{"compound": "Ga2AlPSb2", "space_group": "I-4m2", "method": "PBE+D4", "volume [Å³ per atom]": 26}
{"compound": "Al2PSb", "space_group": "P-4m2", "system": "-2% uniaxial strain along [100]", "method": "PET-OMat-S (machine-learned potential)", "volume [Å³ per atom]": 25}